Computed values

Crystal	System	Functional	Remark	Result
Cu(111) surface with an adatom	reaction Cu(tfac)2* → Cu(tfac)2(g) (tfac = trifluoroacetylacetonate) at the added Cu atom (originally bonded to 3 Cu), 1.37 nm² surface cell	r²SCAN+rVV10	not checked against measurements; a state may be metastable; crowded by its periodic images	desorption energy of the volatile etch product 1.88 eV
unsupported (111) nanosheet comprising 5 cationic layers of orthorhombic Pca21-ZrO2	polar axis: c, adsorbed NH3: 3 per face, cell area: 46 Å²	one-shot HSE06 on r²SCAN+rVV10 orbitals and geometries	not checked against measurements	polymorph energy of the bulk from which the slab was cut, measured from the monoclinic (P21/c) bulk 62.4 meV per cation